First-principles data

HfO₂:Al (Pca2₁, 6.25% cation-site substitution, 1.56% of O sites vacant for charge balance), biaxially strained (-2%) (001) film, one Hf₃₀Al₂O₆₃ special quasi-random supercell, monodomain state, direction 1 the long axis and direction 3 the polar axis, with P measured from fluorite by r2SCAN (remark: not checked against measurements) -> elastic constant C11 403 GPa, elastic constant C22 418 GPa, elastic constant C33 439 GPa, elastic constant C23 154 GPa, elastic constant C13 116 GPa, elastic constant C12 183 GPa
fluorinated monoclinic HfO2(-111), with 18.3 F per nm², reaction Hf* + 4 F* + 4 HCOOH(g) → Hf vacancy + Hf(HCOO)4(g) + 4 HF(g) at a top Hf atom (originally bonded to already come out onto the surface, 6.3 Å from its site, and has 6 F), in a rebuilt form of the surface, 1.31 nm² cell by HSE06-D3(BJ)//r2SCAN+rVV10 (remark: r2SCAN+rVV10 missed its lab check on which materials etch; the surface has many rebuilt forms, and lower ones may exist; the surface is metastable, as it has a lower form) -> overall reaction energy per atom removed 3.38 eV
reaction Ru(Me-amd)2(CO)* → Ru(Me-amd)(CO)* + Me-amd* on Ru/Si-terminated CsCl-type RuSi(110), Me-amd: N,N'-dimethylacetamidinate by harmonic transition-state theory on optB88-vdW//rev-vdW-DF2 (remark: the same calculation in rev-vdW-DF2 missed its lab check on barriers) -> log10 of the forward rate constant in s⁻¹ (200 °C) 7.3, log10 of the forward rate constant in s⁻¹ (300 °C) 8.3, log10 of the forward rate constant in s⁻¹ (400 °C) 9.0, log10 of the backward rate constant in s⁻¹ (300 °C, per site at unit coverages) 4.9
(110) surface of ZnF₂, reaction Zn(CO)* + CO(g) → Zn(CO)2* at a top Zn atom (originally bonded to 5 F), 1.65 nm^2 surface supercell by ωB97M-V//r2SCAN+rVV10 (remark: not checked against measurements; a state may be metastable) -> reaction energy of the ligand's uptake 1.01 eV
V_O in amorphous In-Ga-Zn-O (In:Ga:Zn = 1:1:2 at. ratio), average of all samples by HISS + transition-state theory with r2SCAN prefactors (remark: a learned potential made the glass; not checked against measurements) -> log10 of the defect's diffusivity in cm²/s (charge +2, at 100 °C) -20.5, log10 of the defect's diffusivity in cm²/s (charge +2, at 200 °C) -16.3, log10 of the defect's diffusivity in cm²/s (charge +2, at 300 °C) -13.6, log10 of the defect's diffusivity in cm²/s (charge +2, at 400 °C) -11.7
CF₂O on W(110) by rev-vdW-DF2 (remark: this method missed its lab check; some starts fell apart, so it may be short-lived) -> adsorption energy (negative if bound) -1.32 eV, formation energy (against H2O(g), CH4(g), HF(g) and H2(g)) 1.44 eV
α-cristobalite SiO₂(101) slab with single (Q3) silanols at a coverage of 4.9 nm⁻², C atom (in C2H5Cl3Mo; bonded to 2 H, C and Mo) of the adsorbed product of the step O-MoCl4* + BEt3 → O-MoEtCl3* + BEt2Cl (earlier: MoCl5 binds at O-H and loses Cl as HCl), θ = 0.61 nm⁻² by PBEsol ΔSCF on r2SCAN+rVV10 geometries (remark: not checked against measurements; the product may have lower forms) -> core-level C 1s binding-energy shift (relative to C bonded to 3 H and C in gaseous BEt3) -0.46 eV
gas-phase dissociation ZnH(vinyl)⁻ → Zn(vinyl) + H⁻ by ωB97M-V//ωB97X-D3(BJ) (remark: not checked against measurements; more diffuse functions might bind the anion more; the ion is at best metastable) -> dissociation energy at 0 K 2.28 eV
protonolysis reaction SiH₂Cl₂(g) + HN(CH₃)₂(g) → SiHCl₂N(CH₃)₂(g) + H₂(g) by ωB97X-D3(BJ) -> activation entropy at 298 K and 1 bar (from separated reactants, singlet path) -169.8 J/(mol K), zero-point contribution to the activation enthalpy (from separated reactants, singlet path) -7.0 kJ/mol
heavily tellurium-doped 3C-SiC (F-43m, doping concentration 1.8×10²¹ cm⁻³, 3.7% Si-site substitution), ordered doping, neutral -43m-symmetry centers, lattice parameters constrained to those of the undoped r2SCAN crystal by r2SCAN (remark: the same calculation in HSE06 missed its lab check; another form is close in energy, and other methods may prefer it) -> change from spin-orbit coupling in the optical effective mass (undoped host with as many electrons in rigid bands) 0.0 %
amorphous Ga-Zn oxide (Ga:Zn = 1:1), Zn atom (bonded to 4 O; 2.47 Å from the defect) at interstitial H (charge +1; as a hydroxyl; nearest metals Zn at 2.4 Å, Zn at 2.4 Å, Zn at 2.5 Å, Ga at 2.6 Å and Ga at 2.7 Å) by HSE06 on r2SCAN geometries (remark: such values missed their lab check; a learned potential made the glass; includes a lasting rearrangement of the glass; the sign means little, as η is near 1) -> quadrupole coupling C_Q of ⁶⁷Zn -17.9 MHz
h-BN, Cᵢ by r2SCAN+rVV10 (remark: the spin is unsure; a lower state may be missing) -> unpaired electrons (charge +2) 0.0, unpaired electrons (charge +1) 1, unpaired electrons (charge -1) 1, unpaired electrons (charge -2) 0.0, local moment on the C atom (charge +1, in its PAW sphere) 0.47 μB, local moment on the C atom (charge -1, in its PAW sphere) 0.44 μB
monoclinic (P21/c) HfO2 with Al on 12.5% of the cation sites and compensating vacancies on 3.12% of the O sites, with the dopants filling adjacent cation planes in turn, normal to the polar phase's c axis, stress-free, Hf28Al4O62 cell by r2SCAN+rVV10 (remark: not checked against measurements) -> mean optical permittivity 4.35
SiMe3Cl adsorbed on amorphous Al2O3 with 7.2 F per nm², not dissociated, surface concentration 0.90E14 cm-2 by rev-vdW-DF2//r2SCAN+rVV10 (remark: not checked against measurements; one small patch, and a learned potential made the glass; the surface is metastable, as it has a lower form) -> adsorption energy (negative if bound) -0.91 eV
pristine ruthenium (0001) substrate, surface Ru atom (bonded to 9 Ru, and to O of the adsorbate; 0.1 Å above the adsorbate-free surface's top heavy atom; one of 4 alike) beside the adsorbed product of the step MoO2Cl2 → MoOCl2* + O*, θ = 0.99 nm⁻² by r2SCAN+rVV10 (remark: the product may have lower forms) -> shortest bond length Ru-Ru 2.58 Å, longest bond length Ru-Ru 2.82 Å, bond length Ru-O (to the adsorbate) 1.98 Å
reaction AlH(N(CH3)2)2* → Al(N(CH3)2)2* + H* on Al-terminated Al3Ti(110) by rev-vdW-DF2 (remark: this method puts whole depositions too far uphill) -> reaction energy (each species adsorbed separately) 0.11 eV